Simulation summary

compound & case & method & remark & number of unpaired electrons (q = -1) \\
\hline
skutterudite cobalt triarsenide & $\mathrm{V_{As}}$ defect & r2SCAN with HSE06 band edges & further charges may be stable & 2 \\